{"formula": "dried amorphous SiO2 surface with strained, exposed Si and a free OH density of 1.4 nm⁻²", "case": "C atom (in C9H24N3Zr; bonded to 2 H, N and C; C-N 1.45 Å, C-C 1.53 Å; one of 2 alike) of reacted Zr(NEtMe)4 (split into C9H24N3Zr (on O and Si) and C3H8N (on Si)), coverage 0.69 per nm²", "xc": "HSE06 ΔSCF on r2SCAN+rVV10 geometries", "remark": "its lab check passed, but had no case like this; one small patch, and a learned potential made the glass; the surface is metastable, as it has a lower form; other products may be lower", "C 1s core-electron binding energy (CEBE) from the adsorbate-free substrate's vacuum level on a scale anchored to one measured line [eV]": 291.23}